DFT results

Within r2SCAN+rVV10, hydroxylated bixbyite Y2O3(111), with 3.1 bridging OH per nm², after adsorbing 4.1 HF per nm² (1.94 nm² cell) (remark: from a provisional projection) is found to have an ICOHP_avg,before of retained O–Y back bonds for surface O that ends up bonded to 1 added H of -4.33 eV and an ICOHP_avg,after of retained O–Y back bonds for surface O coordinated by 1 added H of -2.48 eV.